Cs4Pr3BiS8 (space group R-3m) by r2SCAN+rVV10 -> basal-plane hole effective mass 1.0 m_0, c-axis hole effective mass 4.2 m_0
tetragonal chalcocite (copper(I) sulfide) by r2SCAN -> basal-plane hole effective mass 1.8 m_0, c-axis hole effective mass 1.9 m_0 [lab value: Cu2S (α, orthorhombic): hole mass 1.8 m_e; Cu2S (γ): hole mass 0.58 m_e (single crystal, 300 K, thermoelectric power)]
Ag2Cr3TaS8 (space group R-3m) by r2SCAN -> basal-plane hole effective mass 0.75 m_0, c-axis hole effective mass 0.26 m_0
Gd3MnAlS7 (space group P63) by r2SCAN -> basal-plane hole effective mass 7.0 m_0, c-axis hole effective mass 3.0 m_0
AcMgAgP2 (space group P3m1) by r2SCAN -> basal-plane hole effective mass 0.40 m_0, c-axis hole effective mass 0.84 m_0
ordered NbIrSn0.5Ge0.5 (space group Pm) by r2SCAN -> m*h,b 0.68 m_0, effective hole mass along a direction tilted 9° from the normal to the b–c plane 0.74 m_0, valence-band hole effective mass at an angle of 9° to c 0.82 m_0
γ0-lithium zinc silicate by r2SCAN -> out-of-plane hole effective mass (⊥ ab) 4.1 m_0, mh* along a 5.6 m_0, m*h,b 8.4 m_0
CsFe(SO4)2 (space group P-3m1) by r2SCAN+U -> basal-plane hole effective mass 5.1 m_0, c-axis hole effective mass 14 m_0
Rb2LaNdS4 (space group P2/m) by r2SCAN+rVV10 -> mh* along a 0.88 m_0, m*h,b 0.91 m_0, out-of-plane hole effective mass (⊥ ab) 4.0 m_0
Ca4YbO(BO3)3 (space group Cm) by r2SCAN -> c-axis hole effective mass 2.0 m_0
BaP2S6 (space group C2/c) by r2SCAN+rVV10 -> mh at 6° to [100] 0.85 m_0, hole eff. mass (6° from ab-plane normal) 2.8 m_0, m*h,b 16 m_0
CaFeV(P2O7)2 (space group P1) by r2SCAN+U -> mh at 3° to [100] 7.0 m_0, hole effective mass mh* at 18° to the [1−11] axis 46 m_0
Li2BaSnSe4 (space group I-42m) by r2SCAN+rVV10 -> basal-plane hole effective mass 0.64 m_0, c-axis hole effective mass 1.6 m_0
GdCoH6 (space group R-3m) by r2SCAN -> basal-plane hole effective mass 1.3 m_0, c-axis hole effective mass 1.1 m_0
K2NdYS4 (space group P2/m) by r2SCAN+rVV10 -> m*h,b 0.66 m_0, mh* along a 0.66 m_0, out-of-plane hole effective mass (⊥ ab) 3.4 m_0
C8H8N2O4S2 (space group P21/c) by r2SCAN+rVV10 -> hole effective mass mh* at 15° to the [101] axis 8.0 m_0, hole effective mass mh* at 9° to the [10−1] axis 12 m_0, m*h,b 19 m_0